Calculated properties

crystal  space group  case  theory  result
TiSi2  Fddd  randomly placed Sb atoms on Si sites, 2.9 per 100 lattice sites, or 4% of the Si sites  PBEsol  root-mean-square displacement of the atoms from their lattice sites 0.06 Å; largest principal strain against the perfect crystal at equal volume (in any cell, uncertain by up to 2 points) 0.2 %
CuAl2  I4/mcm  randomly placed Ta atoms on Al sites, 2.9 per 100 lattice sites, or 4% of the Al sites  PBEsol  root-mean-square displacement of the atoms from their lattice sites 0.10 Å; largest principal strain against the perfect crystal at equal volume (in any cell, uncertain by up to 2 points) 0.6 %
NiAl  Pm-3m  randomly placed Ti atoms on Al sites, 2.8 per 100 lattice sites, or 6% of the Al sites  PBEsol  root-mean-square displacement of the atoms from their lattice sites 0.02 Å; largest principal strain against the perfect crystal at equal volume (in any cell, uncertain by up to 2 points) 0.4 %
Al₃Sc (scandium trialuminide)  Pm3̄m  chlorine atoms randomly occupying aluminum lattice sites, 2.9 per 100 lattice sites, or 4% of the Al sites  PBEsol  root-mean-square displacement of the atoms from their lattice sites 0.10 Å; largest principal strain against the perfect crystal at equal volume (in any cell, uncertain by up to 2 points) 0.4 %
ZrSi₂ (zirconium disilicide)  Cmcm  chlorine atoms randomly occupying silicon lattice sites, 5.9 per 100 lattice sites, or 9% of the Si sites  PBEsol  root-mean-square displacement of the atoms from their lattice sites 0.13 Å; largest principal strain against the perfect crystal at equal volume (in any cell, uncertain by up to 2 points) 0.5 %
RuAl  Pm-3m  randomly placed Ni atoms on Ru sites, 11.8 per 100 lattice sites, or 24% of the Ru sites  PBEsol  root-mean-square displacement of the atoms from their lattice sites 0.04 Å; largest principal strain against the perfect crystal at equal volume (in any cell, uncertain by up to 2 points) 0.3 %
TaC (tantalum monocarbide)  Fm3̄m  copper atoms randomly occupying tantalum lattice sites, 2.9 per 100 lattice sites, or 6% of the Ta sites  PBEsol  root-mean-square displacement of the atoms from their lattice sites 0.07 Å; largest principal strain against the perfect crystal at equal volume (in any cell, uncertain by up to 2 points) 0.1 %
ZrN (zirconium mononitride)  Fm3̄m  boron atoms randomly occupying nitrogen lattice sites, 12.0 per 100 lattice sites, or 24% of the N sites  PBEsol  root-mean-square displacement of the atoms from their lattice sites 0.04 Å; largest principal strain against the perfect crystal at equal volume (in any cell, uncertain by up to 2 points) 0.1 %
Mo (molybdenum)  Im3̄m  iridium atoms randomly occupying molybdenum lattice sites, 12.0 per 100 lattice sites  PBEsol  root-mean-square displacement of the atoms from their lattice sites 0.10 Å; largest principal strain against the perfect crystal at equal volume (in any cell, uncertain by up to 2 points) 0.3 %
CoSi (cobalt monosilicide)  P2₁3  random distribution of interstitial oxygen, 3.1 per 100 lattice sites, begun with parallel moments  PBEsol  root-mean-square displacement of the atoms from their lattice sites 0.13 Å; largest principal strain against the perfect crystal at equal volume (in any cell, uncertain by up to 2 points) 0.6 %; mean number of Si neighbors of an interstitial 2; mean number of Co neighbors of an interstitial 2
Ta (tantalum metal)  Im3̄m  copper atoms randomly occupying tantalum lattice sites, 12.0 per 100 lattice sites  PBEsol  root-mean-square displacement of the atoms from their lattice sites 0.08 Å; largest principal strain against the perfect crystal at equal volume (in any cell, uncertain by up to 2 points) 0.8 %